Simulation summary

- amorphous 1:2:1 indium-gallium-zinc oxide, O atom (neighbours Ga at 1.85 Å (which has 4 O), Zn at 1.91 Å (4 O), In at 2.18 Å (6 O)), defect-free, quenched sample 8: HSE06 ΔSCF on r2SCAN geometries (remark: not checked against measurements; a learned potential made the glass) O 1s core-level binding energy shift relative to the O average in the defect-free film -0.10 eV
- InGaZnO$_{4}$ in the amorphous state, Zn atom (bonded to 4 O; 3.81 Å from the defect) at an O vacancy holding one H (charge -1; as H on metal; the missing O was bonded to 2 Ga and 1 Zn; nearest metals Ga at 1.4 Å, Zn at 1.9 Å, Ga at 2.3 Å, Ga at 3.0 Å and Zn at 3.4 Å): LAK on r2SCAN geometries (remark: such values missed their lab check; a learned potential made the glass; it may ionize in a larger cell; metals trap two of the electrons, and in HSE06 such forms are almost never as stable as charge +1) ⁶⁷Zn NMR quadrupolar coupling parameter C_Q 28.1 MHz
- bare GaAs(110), surface Ga atom (bonded to 3 As, and to O of the adsorbate; 0.5 Å below the adsorbate-free surface's top heavy atom) beside intact adsorbed H2O2, coverage 0.74 per nm²: r2SCAN ΔSCF on r2SCAN+rVV10 geometries (remark: its lab check passed, but had no case like this; its calibration, in a metal, may not carry over; at best metastable, as a reacted form is lower) binding energy E$_{b}$ of the gallium 2p3/2 level with respect to the vacuum level of the surface without adsorbates (calibrated to one measured line) 1122.03 eV
- substitutional gold on an iridium site in a-Ir$_{45}$Ta$_{55}$, mean over sites: r2SCAN (remark: this method missed its lab check; a learned potential made the glass; only 2 sites gave a value; sites were chosen for an easy hop of the host's atom) excess activation energy of vacancy-mediated hopping over Ir's own (hop barrier difference less vacancy binding) -0.41 eV
- amorphous 1:3:6 indium-gallium-zinc oxide, Zn atom (bonded to 4 O; 3.15 Å from the defect) at an O vacancy holding two H (charge +2; as one H on metal and a hydroxyl; the missing O was bonded to 3 In and 1 Zn; nearest metals In at 2.2 Å, In at 2.4 Å, Zn at 2.5 Å, In at 3.1 Å and In at 3.2 Å): LAK on r2SCAN geometries (remark: such values missed their lab check; a learned potential made the glass) ⁶⁷Zn NMR quadrupolar coupling parameter C_Q 18.3 MHz
- alpha-alumina, pair made of a substitutional Zr impurity at the Al site and interstitial H ($\mathrm{Zr_{Al}}$–$\mathrm{H_{i}}$), charge -1, spin 1/2, about C1 symmetry, nucleus: Zr with 1 H at 1.77 Å and 6 O at 2.07 to 2.22 Å, part of the defect and with the most spin: PBEsol on HSE06 geometries (remark: not checked against measurements) e²qQ/h (⁹¹Zr) -48.3 MHz
- aqueous oxidation of the Si-H bond of Si(OH)-H on an edge of a ten-atom cage cut from silicon and capped with H, as on a (100) face (a cluster model of silicon) by ClO⁻, 3 further explicit waters, etchant at 1 mol/L, multistep oxidation: ωB97M-V/SMD//B3LYP-D4 (remark: this method missed its lab check; the change with temperature is unreliable; only the oxidant's O transfer was searched, and its Cl transfer may be much faster) activation free energy at 80 °C (largest rise from the reactants or any earlier minimum) 75.8 kJ/mol, log10 of the reaction rate per bond in 1/s from the Eyring equation at 80 °C with 1 M etchant 1.6
- HfF4(100), ligand transfer F* + BF2Cl → Cl* + BF3, which hands Cl to a top Hf atom (originally bonded to 6 F), 1.52 nm² cell: transition-state theory on RPBE//r2SCAN+rVV10 (remark: r2SCAN+rVV10 missed its lab check on barriers; the products lie above the transition state) log10 of the reaction rate per free site (s⁻¹) from the gas at 1 Torr and 150 °C -4.9, log10 of the reaction rate per free site (s⁻¹) from the gas at 1 Torr and 250 °C -3.9, log10 of the reaction rate per free site (s⁻¹) from the gas at 1 Torr and 350 °C -3.1